| Compound | Symmetry | Case | Method | Electronic density of states near the Fermi level (within about 0.4 eV) [states/eV per atom] |
|---|---|---|---|---|
| BaMg$_{6}$Ga$_{4}$ | P-6m2 | neutral Ga vacancy (8-fold site), 33-site supercell | PBEsol | 0.344 |
| 6R-tantalum disulfide | - | - | HSE06+D3(BJ) | 0.405 |
| YGa$_{3}$ | C2/m | neutral He at an interstitial site, 36-site supercell | PBEsol | 0.320 |
| Ca6Mg5Al | C2/m | - | r²SCAN | 0.682 |